Calculated properties

O vacancy decorated with 2 F atoms in the interfacial region of orthorhombic HfO₂(100) on amorphous SiO₂, offset 0.7 Å from interface no. 1 toward the interior of the orthorhombic HfO₂ / HSE06 (remark: one site in one model) / total spin magnetic moment (q = -2) 0.00 Bohr magnetons
bare Cu2O(111), C atom (bonded to 3 C and Ru; one of 2 alike) of intact adsorbed Ru(EtCp)2, coverage 0.81 per nm² / PBEsol ΔSCF on r2SCAN+rVV10 geometries (remark: not checked against measurements; another termination may be more stable; the surface is metastable, as it has a lower form; less sure, as electrons probably drifted into a level that the hole pulls down) / core-level C 1s binding-energy shift (relative to C bonded to 3 C and Ru in gaseous Ru(EtCp)2) 0.20 eV
WCl₆(a) + AlH₃(a) → WCl₅(a) + AlH₃Cl(a) on a W(110) surface / rev-vdW-DF2 (remark: this method puts whole depositions too far uphill) / reaction energy with each species adsorbed separately -3.93 eV
amorphous In-Ga-O with In:Ga = 2:1, O atom (bonded to 3 In at 2.09 to 2.14 Å), pristine, quenched model 7 / r2SCAN (remark: such values missed their lab check; a learned potential made the glass) / ¹⁷O quadrupole coupling C_Q (eQV_zz/h) 3.88 MHz / EFG asymmetry parameter η 0.63